First-principles data

Crystal  Space group  Theory  Formation energy [eV per atom]
Ga5YN6  P3m1  PET-OMAD-S+D3(BJ) (machine-learned potential)  -0.75
InAu3O2  Cmme  r2SCAN+D4  -0.12